Calculated properties

Task: estimate the DFT-r2SCAN result for C4Si [R3m, rhombohedral] (uniaxial strain ε = +1.2% along [0001]).
Answer: average electron effective mass 0.43 m_0

Q: What does DFT-r2SCAN give for MoPd3Si5 [P3m1, trigonal]?
A: The density of states within about 0.2 eV of the Fermi energy is 0.431 states/eV per atom, the Hill shear modulus is 26.10 GPa, the Young's modulus E in the Hill approximation is 73.82 GPa, the single-crystal elastic constant C11 is 176.9 GPa, the single-crystal elastic constant C12 is 119.8 GPa and the single-crystal elastic constant C13 is 125.7 GPa.

Task: estimate the DFT-HSE06 result for ScV2 [P6/mmm, hexagonal].
Answer: density of states within about 0.2 eV of the Fermi energy 0.548 states/eV per atom and Fermi-surface average of vF 4.384 10⁵ m/s

Q: What does Stillinger-Weber (force field) give for Zn3STe2 [C222, orthorhombic] (P2 ordering) (remark: doubtful: it relaxed to a cell whose proportions differ from the given one's by over 8%)?
A: The mean atomic volume is 24 Å3/atom.

Task: estimate the vdW-DF-C09 result for Ga7As6Sb [R3m, rhombohedral] ((0001) in-plane biaxial strain of +3%).
Answer: computed band gap 0.0 eV

Q: What does BLYP give for PbGe3O8 [C2/m, monoclinic] (uniaxial strain ε = -1.6% along [010])?
A: The average electron effective mass is 0.16 m_0.

Q: What does PET-OMAD-S+D3(BJ) (machine-learned potential) give for SbSeCl [C2, monoclinic]?
A: The energy per atom referenced to the P21/m atomic arrangement is 81.14 meV atom⁻¹.

Q: What does DFT-HSE06 give for NaP3O4Br2 [Amm2, orthorhombic]?
A: The mass per unit volume is 3.788 g/cm³, the mean NN distance is 2.111 Å, the unit-cell edge length a is 4.828 Å, the cell parameter along the b axis is 4.895 Å, the lattice constant c is 12.60 Å and the average distance from the P site to its 4 nearest neighbors is 1.882 Å.

Task: estimate the r2SCAN+rVV10 result for MnP-type molybdenum monoarsenide.
Answer: mean atomic volume 16 Å3/atom

Q: What does DFT-PBEsol give for ScTa5 [C2/m, monoclinic] (remark: without LO-TO splitting)?
A: The maximum zone-center phonon frequency (no LO-TO splitting) is 219 1/cm.

Q: What does AM05 give for Ti2Ni2Au [P4/mbm, tetragonal] (remark: doubtful: it includes the strain energy of another functional's geometry)?
A: The heat of formation is -0.5 eV/atom.

Task: estimate the DFT-PBEsol result for MgHg2ZnTe4 [Pmm2].
Answer: lowest ω_opt(Γ) (< 0 if imaginary) 23.67 1/cm

Task: estimate the DFT-r2SCAN result for Cs2CaPb2Te4 [C2/m, monoclinic].
Answer: mass per unit volume 5.415 g/cm³, mean NN distance 3.185 Å, unit-cell edge length a 19.51 Å, cell parameter along the b axis 4.554 Å, lattice constant c 9.560 Å and β angle of the conventional unit cell 117.3 °

Q: What does r2SCAN+SOC give for Rh5Pt [P-62m, hexagonal]?
A: The heat of formation is 0.0 eV/atom.

Task: estimate the MS1 result for Ga3Al2P4As [R3m, rhombohedral] ((0001) in-plane biaxial strain of +0.5%).
Answer: average electron effective mass 0.37 m_0

Task: estimate the TM result for Au2Cu7Sn3 [P3m1, trigonal] (same cell size and shape as Ni2Cu7Sn3).
Answer: density of states within about 0.4 eV of the Fermi energy 0.204 states/eV per atom

Task: estimate the HISS result for dizirconium silicide [P63/mmc, hexagonal] (remark: doubtful: it includes the strain energy of another functional's geometry).
Answer: energy relative to the I4/mcm phase 249.7 meV atom⁻¹

Q: What does optPBE-vdW give for BaCaMnCoO5 [I4/mmm, tetragonal] (uniaxial strain ε = -1% along [001])?
A: The density of states within about 0.4 eV of the Fermi energy is 0.494 states/eV per atom, the spin polarization near EF is -32.06 % and the maximum atom-resolved spin moment is 3.023 μB.

Q: What does DFT-PBEsol give for Zr4C3P [R-3m, rhombohedral]?
A: The incompressibility is 206 GPa.

Q: What does DFT-r2SCAN give for Ti2RuNiP2 [I-42d, tetragonal]?
A: The mean atomic volume is 15 Å3/atom.

Task: estimate the SevenNet-0+D3(BJ) (machine-learned potential) result for Sr2NbN3 [C2/c, monoclinic] ((001) in-plane biaxial strain of -1%).
Answer: strain energy Es 1.426 meV atom⁻¹ and mean in-plane stress (negative in compression) -1.333 GPa

Q: What does DFT-HSE06 give for Ag3SCl2 [Immm, orthorhombic] (remark: doubtful: it includes the strain energy of another functional's geometry)?
A: The heat of formation is -0.3 eV/atom.

Task: estimate the WC result for Ti4FeRh [P4/mmm, tetragonal] (uniaxial strain ε = -1% along [110]).
Answer: density of states within about 0.2 eV of the Fermi energy 0.855 states/eV per atom

Q: What does DFT-HSE06 give for TiZnAl [P63/mmc, hexagonal] (uniaxial strain ε = -1% along [1-100]) (remark: doubtful)?
A: The density of states within about 0.2 eV of the Fermi energy is 0.212 states/eV per atom.

Q: What does SevenNet-0 (machine-learned potential) give for HfTi2Zn2Al2 [Cm, monoclinic] (Cm atomic arrangement with 50% mixed pairs)?
A: The heat of formation is -0.3 eV/atom.

Task: estimate the DFT-r2SCAN result for Ag2CuGeSe2Te2 [P1, triclinic] (remark: doubtful: it includes the strain energy of another functional's geometry).
Answer: heat of formation -0.1 eV/atom

Q: What does DFT-PBEsol give for Cu2SnS2Se [Cmc21, orthorhombic]?
A: The incompressibility is 73 GPa.

Q: What does DFT-PBEsol give for SrMgCoGa2 [P4/mmm, tetragonal] (ferromagnetic configuration)?
A: The heat of formation is -0.3 eV/atom.

Task: estimate the DFT-HSE06 result for Sr2LaO3F [P4/nmm, tetragonal].
Answer: computed band gap 3.2 eV

Task: estimate the SevenNet-0 (machine-learned potential) result for HfZrTi2Pd2 [I4/mmm, tetragonal] (I4/mmm atomic arrangement with 100% mixed pairs).
Answer: heat of formation -0.5 eV/atom

Q: What does HSE06+D3(BJ) give for PbCl2F3I [Cmce] (at 0.5 GPa) (remark: doubtful: this method may have relaxed the cell to another structure than the given one)?
A: The mean atomic volume is 21 Å3/atom.

Task: estimate the MACE-MPA-0 (machine-learned potential) result for AuAlOSe [P4/nmm, tetragonal] (remark: doubtful: it includes the strain energy of another functional's geometry).
Answer: heat of formation -1.0 eV/atom